According to RPBE//r2SCAN+rVV10, the removal of one surface atom as SiCl(g) on Si(100)-(2×1):H (one H on each dimer atom) with 3.4 H per nm² replaced by Cl (1.18 nm² surface cell) (remark: not checked against measurements; an upper bound) has a ΔE_removal at the most favorable site found, with any ligands drawn from the surface of 5.22 eV.

According to HSE06//r2SCAN+rVV10, the removal of one surface atom as SiBr3(g) on initially bare Si0.5Ge0.5(100), with buckled dimers (p(2×2)), after adsorbing 13.1 Br per nm² (1.23 nm² surface cell) (remark: not checked against measurements; a rebuilt layer, which a real surface needn't reach; an upper bound; one random arrangement of the alloy) has a ΔE_removal at the most favorable site found, with any ligands drawn from the surface of 1.95 eV.

At the RPBE//r2SCAN+rVV10 level, the removal of one surface atom as Cu(g) on F-adsorbed Cu(110) (θ = 16.7 F/nm², initially adsorbate-free surface) (0.72 nm² surface cell) (remark: not checked against measurements; a rebuilt layer, which a real surface needn't reach; an upper bound) shows a ΔE_removal at the most favorable site found, with any ligands drawn from the surface of 3.02 eV.